According to rev-vdW-DF2, a two-dimensional crystal of WCu<sub>2</sub>S<sub>4</sub> (under an in-plane biaxial strain of +2%) has an electron affinity χ of 4.26 eV. At the LDA level, MoTiSe<sub>2</sub>Te<sub>2</sub> in Pm, #6 shows a DOS near E<sub>F</sub> (about ±0.4 eV) of 0.646 states/eV per atom. At the PBEsol level, spinel Ga<sub>2</sub>MnO<sub>4</sub> (uniaxial strain ∥ [110]: +1.5%) (remark: doubtful) shows a hole effective mass (harmonic mean over directions) of 2.058 m0. At the r2SCAN level, Au2Zn in Fd-3m shows a V/N of 18.9 Å3/atom. At the SevenNet-0+D3(BJ) (machine-learned potential) level, Hf2ZrTiO8 in Pm (+1.5% biaxial strain in the (010) plane) shows a V/N of 11.5 Å3/atom. At the PBEsol level, Ga2O3 in Pbcn (+1.2% biaxial strain in the (001) plane) shows a unit cell dimension a of 7.455 Å, a unit cell dimension b of 5.078 Å, a c-axis lattice parameter of 5.077 Å, a density ρ of 6.478 g cm⁻³, an average distance from each atom to its closest neighbor of 1.949 Å and a shortest center-to-vertex distance in the Ga coordination polyhedron of 1.936 Å. Experimentally, unstrained Ga2O3 (α (corundum), R-3c) has a density of 6.4762 g/cm³ (297 K, X-ray density). According to RPBE, 2H-SiC in P6<sub>3</sub>mc, #186 (ε<sub>biax</sub> = +2.4% in the (10-10) plane) has a hole effective mass (harmonic mean over directions) of 0.617 m0, an E(ε) − E(0) of 19.01 meV/atom and a ⟨σ<sub>∥</sub>⟩ (tension positive) of 11.47 GPa. In experiments on unstrained SiC (alpha, wurtzite, P63mc), the hole mass is 1 m_e (300 K). According to GFN1-xTB (tight binding), Al<sub>4</sub>P<sub>3</sub>As in P-4m2, #115 (ε<sub>biax</sub> = +1.5% in the (001) plane) has a V/N of 21.7 Å3/atom. At the PBE level, SnOS in P213 shows a density ρ of 5.658 g cm⁻³, a unit cell dimension a of 5.807 Å and a mean bond length between the Sn site and its 3 nearest neighbours of 2.141 Å. Measurements on SnOS (phase not stated) find a density of 5.31 g/cm³ (experimental, not X-ray). At the PBE level, Ta2O5 in Pmm2 shows a formation energy per atom of -2.90 eV/atom. Experiment gives Ta2O5 (phase not stated) a formation enthalpy of -489 kcal/mol (298 K). At the MACE-MPA-0 (machine-learned potential) level, ScBN<sub>2</sub> in Cm, #8 (ε<sub>biax</sub> = +1.6% in the (100) plane) shows a V/N of 9.9 Å3/atom. According to r2SCAN, Ba2CoMoO6 in Fm-3m (-2% biaxial strain in the (001) plane) has a magnetic moment of 0.30 μ_B/atom. At the PBEsol level, Ga<sub>5</sub>P<sub>2</sub>As<sub>2</sub>Sb in Cm, #8 (ε<sub>biax</sub> = -1.5% in the (001) plane) (remark: doubtful) shows a hole effective mass (harmonic mean over directions) of 0.114 m0. According to vdW-DF, Ni<sub>2</sub>RuGe in Fm-3m, #225 has a formation energy per atom of 0.18 eV/atom. According to MACE-MPA-0 (machine-learned potential), ScCuSiO<sub>4</sub> in I2<sub>1</sub>2<sub>1</sub>2<sub>1</sub>, #24 (under 3 GPa) has a V/N of 11.8 Å3/atom. According to LDA, Cd<sub>3</sub>SeTe<sub>2</sub> in P3m1, #156 (-3.6% strain along the [0001] axis, no transverse cell relaxation) (remark: without LO-TO splitting) has a maximum zone-center phonon frequency (no LO-TO splitting) of 197 1/cm.